First-principles data

* Ba2STe (space group R-3m): GGA-PBEsol lowest zone-center optical phonon frequency (negative if imaginary) 72.15 cm^-1
* Al4SbPAs2 (space group No. 6): r²SCAN lowest zone-center optical phonon frequency (negative if imaginary) 62.93 cm^-1
* Hf2Ag (space group No. 139), +3% biaxial strain in the (001) plane: GGA-PBEsol (remark: doubtful: differences from other cells or methods may come from unequal k-meshes, smearings or other settings) lowest zone-center optical phonon frequency (negative if imaginary) 108.5 cm^-1
* NbP (space group No. 109), +0.5% biaxial strain in the (001) plane: GGA-PBEsol lowest zone-center optical phonon frequency (negative if imaginary) 180.9 cm^-1